Simulation summary

[GW (G₀W₀@r2SCAN)] As1 Ba4 Bi1 O8 in Cmmm, no. 65: calculated smallest direct gap = 3.379 eV
[PBEsol] Hf1 In1 Nb1 Ti1 in P4mm, no. 99: lowest optical phonon at the zone centre (negative if imaginary) = 116.8 cm⁻¹